First-principles data

Q: What does transition-state theory on r2SCAN+rVV10 give for one H2 molecule in amorphous-phase SiO2 (closest guest–host pair H···O at 2.40 Å, in one cell's bottleneck, bounded by a ring of 7 Si plus 7 O and centred 2.05 Å from the nearest atom of the glass without the guest) (remark: not checked against measurements; a learned potential made the glass; uncertain by an order of magnitude or more)?
A: The log10 of the permeability in mol/(m s Pa) (that cell's, dilute gas, 25 °C) is -18.9, the log10 of the permeability in mol/(m s Pa) (that cell's, dilute gas, 200 °C) is -16.7, the log10 of the permeability in mol/(m s Pa) (that cell's, dilute gas, 400 °C) is -15.5 and the log10 of the permeability in mol/(m s Pa) (that cell's, dilute gas, 900 °C) is -14.3.

Q: What does transition-state theory on r2SCAN+rVV10 give for one HF molecule in organosilicate glass (SiCOH) in porous form (methyl:Si = 2:3, cell formula Si27C18O45H54) (in the limiting constriction of one cell, whose centre lies 2.18 Å from the nearest atom of the undistorted network, shortest contact 2.25 Å for H···H) (remark: not checked against measurements; the glass is a bond-switching model; may hold only below about 10^4 Pa; a lower path may be missing; uncertain by an order of magnitude or more; a real film may be far more permeable)?
A: The log10 of the permeability in mol/(m s Pa) (that cell's, dilute gas, 25 °C) is -10.3.

Q: What does transition-state theory on r2SCAN+rVV10 give for one Xe atom in organosilica glass (SiCOH) with Si:CH3 = 3:1 (model composition Si30C10O55H30) (remark: not checked against measurements; the glass is a bond-switching model; uncertain by an order of magnitude or more; a real film may be far more permeable; in some cells the top is approximate, as no saddle converged)?
A: The log10 of the permeability in mol/(m s Pa) (dilute gas, 25 °C, median over 5 cells) is -29.4, the log10 of the permeability in mol/(m s Pa) (dilute gas, 200 °C, median over 5 cells) is -23.8 and the log10 of the permeability in mol/(m s Pa) (dilute gas, 400 °C, median over 5 cells) is -20.9.

Task: estimate the transition-state theory on rev-vdW-DF2 on r2SCAN+rVV10 geometries result for one H2 molecule in OSG network (SiCOH) of composition Si32C16O48H32 whose bridging units are 25% CH2 (remark: not checked against measurements; the glass is a bond-switching model; uncertain by an order of magnitude or more; a real film may be far more permeable; in some cells the top is approximate, as no saddle converged).
Answer: log10 of the permeability in mol/(m s Pa) (dilute gas, 25 °C, median over 5 cells) -18.7, log10 of the permeability in mol/(m s Pa) (dilute gas, 200 °C, median over 5 cells) -16.4 and log10 of the permeability in mol/(m s Pa) (dilute gas, 400 °C, median over 5 cells) -15.1

Task: estimate the transition-state theory on PBE0-D3(BJ) on r2SCAN+rVV10 geometries result for one Ne atom in BPSG with an atomic ratio B:P:Si = 3:2:14 (modeled as Si28B6P4O75) (remark: not checked against measurements; the glass is a bond-switching model; uncertain by an order of magnitude or more; a real film may be far more permeable; in some cells the top is approximate, as no saddle converged).
Answer: log10 of the permeability in mol/(m s Pa) (dilute gas, 25 °C, median over 5 cells) -20.1, log10 of the permeability in mol/(m s Pa) (dilute gas, 200 °C, median over 5 cells) -17.6, log10 of the permeability in mol/(m s Pa) (dilute gas, 400 °C, median over 5 cells) -16.3 and log10 of the permeability in mol/(m s Pa) (dilute gas, 900 °C, median over 5 cells) -15.1

Task: estimate the transition-state theory on r2SCAN+rVV10 result for one NH3 molecule in hydrogenated amorphous Si network (H12Si108) in which 10% of the atoms are H (remark: not checked against measurements; a learned potential made the glass; may hold only below about 10^-5 Pa; for the intact gas, which may also react with the glass; uncertain by an order of magnitude or more; a real film may be far more permeable; in some cells the gas only turns or shifts at the saddle, or the barrier is only a lower bound for its path, or a lower path may be missing, or the top is approximate, as no saddle converged, or what the saddle joins is unconfirmed, or another electronic state may be lower).
Answer: log10 of the permeability in mol/(m s Pa) (dilute gas, 25 °C, median over 5 cells) -61.3

Task: estimate the transition-state theory on r2SCAN+rVV10 result for one Ar atom in amorphous-phase Si4O5N2 (bottleneck of one cell, ring = 7 Si + 3 N + 4 O, d(bottleneck center–nearest atom) = 2.16 Å in the unperturbed host, guest–host d_min = 2.50 Å for Ar···O) (remark: not checked against measurements; a learned potential made the glass; uncertain by an order of magnitude or more; a real film may be far more permeable).
Answer: log10 of the permeability in mol/(m s Pa) (that cell's, dilute gas, 25 °C) -57.4, log10 of the permeability in mol/(m s Pa) (that cell's, dilute gas, 200 °C) -41.5, log10 of the permeability in mol/(m s Pa) (that cell's, dilute gas, 400 °C) -33.4 and log10 of the permeability in mol/(m s Pa) (that cell's, dilute gas, 900 °C) -25.3

Task: estimate the transition-state theory on r2SCAN+rVV10 result for one CO2 molecule in phosphosilicate glass (PSG) with P:Si = 1:8 (Si32P4O74 model) (bottleneck of one cell, ring = 8 Si + 2 P + 10 O, d(bottleneck center–nearest atom) = 2.21 Å in the unperturbed host, guest–host d_min = 2.60 Å for C···O) (remark: not checked against measurements; the glass is a bond-switching model; may hold only below about 10^4 Pa; uncertain by an order of magnitude or more; a real film may be far more permeable).
Answer: log10 of the permeability in mol/(m s Pa) (that cell's, dilute gas, 25 °C) -24.9